formula, system, functional, remark, (-1/-2) charge transition level above the VBM of 4H-SiC [eV]
interstitial O near the interface of SiO2 on the polar faces of 4H-SiC, "4.9 Å into the 4H-SiC from interface 2, the C face, (000-1), of 4H-SiC against SiO2, bonded to 1 C + 2 Si at charge +2, bonded to 3 Si at charge -2", TASK, one site in one model; a metastable level in HSE06; the same calculation in HSE06 missed its lab check, 1.74